First-principles data

* MoP (P-6m2), Zn migration by the vacancy mechanism, on P's site, paired with a vacancy of P, rich limits set by the pure elements or spontaneous vacancies, ignoring other compounds: RPBE on r2SCAN geometries (remark: the same calculation in r2SCAN missed its lab check; diffusion in real samples may be far faster) diffusion activation energy at the equilibrium vacancy concentration under Mo-rich conditions 3.37 eV, diffusion activation energy at the equilibrium vacancy concentration under P-rich conditions 4.62 eV